Simulation summary

a WAlN2(11-20) slab [P3m1] (film 8.9 angstroms in thickness) was studied in AM05, where its work function φ equals 3.51 eV.

Within PET-MAD-S 1.6+D3(BJ) (machine-learned potential), Cs2TiBrI4Cl [Cm] is found to have a formation energy from the elements of -1.74 eV/atom.

a Tl2SnCl6(111) slab [Fm-3m] (film 5.9 angstroms in thickness) was studied in PBE, where its E_vac − E_VBM equals 7.38 eV.

a MgZnO2(010) slab [Pmc21] (film 16.8 angstroms in thickness) was studied in PBEsol, where its E_vac − E_VBM equals 5.19 eV.

As-site C (site 1 of 2) in In4NAs2Sb [Pmm2] (doped with 12.5% carbon) was studied in r2SCAN, where its electronic DOS in a window of about ±0.4 eV centered on the Fermi energy equals 0.138 states/eV per atom.

A freestanding sheet of Ta2PdSe6 [C2/m] (thickness of 2 layers) was studied in vdW-DF-cx, where its work function φ equals 5.26 eV.

A neutral H interstitial defect in antifluorite Li2S [Fm-3m] (48-site supercell) was studied in HSE06@PBE, where its theoretical widest gap in the density of states around EF equals 1.958 eV, its theoretical gap between the highest occupied and lowest unoccupied levels equals 1.958 eV and its cell spin magnetic moment equals 1 Bohr magnetons.

Within PET-OMat-S+D3(BJ) (machine-learned potential), a neutral Sb antisite on the As site (site 2 of 4) in Ga5As4Sb [Cm] (30-atom supercell, elemental reference states) is found to have an E_form of 0.50 eV.

Within PBEsol, Sr2GaVO6 [Fm-3m] is found to have a static k value of 58.6.

an YInN2(001) slab [I41/amd] (film 9.3 angstroms in thickness) was studied in HSE06 (remark: doubtful: the step to a band edge, which was taken from another method's bands, may not hold here), where its electron affinity equals 3.48 eV.

Within LDA, a (0001)-oriented film of Cu3Sn (≈9 Å thick, Sn → Rh substitution at the outermost Sn sites) is found to have a work function φ of 5.11 eV.

Within PBEsol, Fe3Co2Ni3 [P-4m2] is found to have a formation energy from the elements of -0.03 eV/atom.